Simulation summary

tetragonal SnPdRuMn (I-4m2) / DFT (r2SCAN) / maximum integrated spin magnetization within an atomic sphere: 3.99 μ_B
tetragonal PtNiTi2 (P4/mmm) / DFT (r2SCAN) / maximum integrated spin magnetization within an atomic sphere: 0.53 μ_B